r²SCAN+rVV10 run on (101) face of alpha-cristobalite SiO₂ carrying 4.9 hydroxyls per square nanometre as single silanols, C atom (in C6H8Ir; bonded to H, 2 C and Ir; one of 4 alike) of the adsorbed product of the step O-H* + Ir(MeCp)(chd) → O-Ir(chd)* + MeCpH (chd = 1,3-cyclohexadiene), coverage 0.61 per nm² (remark: the product may have lower forms) finished: C-H bond distance = 1.09 Å, length of the shortest carbon–carbon bond = 1.44 Å, maximum bond distance r_max(C–C) = 1.51 Å, C-Ir bond distance = 2.07 Å, vertical position with respect to the top non-H surface atom prior to adsorption = 2.5 Å
r²SCAN+rVV10 run on amorphous HfO₂ with 6.7 OH groups/nm², C atom (in a molecule with no bond to the surface; bonded to H, 2 C and Ru; one of 8 alike) of intact adsorbed Ru(EtCp)2, coverage 0.84 per nm² (remark: one small patch, and a learned potential made the glass) finished: C-H bond distance = 1.08 Å, d(C–C) = 1.43 Å, C-Ru bond distance = 2.19 Å, vertical position with respect to the top non-H surface atom prior to adsorption = 1.6 Å